formula	space group	theory	remark	result
CrNi2Pd	P4/mmm	r²SCAN	-	volume 12.3 Å³ per atom
Ti3Ga	Pm-3m	HSE	doubtful	Fermi velocity averaged over the Fermi surface 3.485 10⁵ m/s
Nb2CSi	Pmm2	HSE	-	volume 14.3 Å³ per atom
Pb2Zn2Se3Te	R3m	GGA-PBEsol	-	volume 30.6 Å³ per atom
W2B3	Imm2	PET-OMat-S (machine-learned potential)	-	Voigt–Reuss–Hill shear modulus 197.3 GPa; Hill Young's modulus EH 491.4 GPa; Voigt-Reuss-Hill Poisson ratio ν_VRH 0.245; longitudinal sound speed in the polycrystalline material 6.578 km/s; S-wave velocity of the polycrystalline material 3.820 km/s; Debye temperature (elastic) 589.1 K
In3AlPAs3	R3m	GGA-PBEsol	without LO-TO splitting	ω_max(Γ) 355 1/cm
MgPt2Ga	P4/mmm	HSE	-	ΔHf -0.92 eV per atom
InAlO3	R-3	HSE06+BSE	-	real part of the complex refractive index at 589 nm with excitonic effects 2.058